Within transition-state theory on HSE06-D3(BJ)//r²SCAN+rVV10, the reaction SiCl2(g) + Cl* → SiCl3* (insertion in a surface bond) at a surface Si atom on Si(110)-Cl surface (surface supercell of 1.25 nm²) (remark: not checked against measurements; includes the strain of a crowded layer) is found to have a log10 k (s⁻¹) for barrier crossing from the adsorbed state, 800 °C of 5.3 and a log10 k (s⁻¹) for barrier crossing from the adsorbed state, 1000 °C of 6.2.
Within transition-state theory on rev-vdW-DF2//r²SCAN+rVV10, the reaction O-H* + O-SiHCl2* → (O)2SiHCl* + HCl (later ligand exchange; following O-H* + SiHCl3 → O-SiHCl2* + HCl; the grafted Si is bonded to one O of the surface) on amorphous SiO2 with 4.1 OH per nm² (1.45 nm² cell) (remark: r2SCAN+rVV10 missed its lab check on barriers; one patch of a glass that a learned potential made) is found to have a log10[k(100 °C)/s⁻¹] of -2.0, a log10[k(200 °C)/s⁻¹] of 0.8, a log10[k(300 °C)/s⁻¹] of 2.7 and a log10[k(400 °C)/s⁻¹] of 4.0.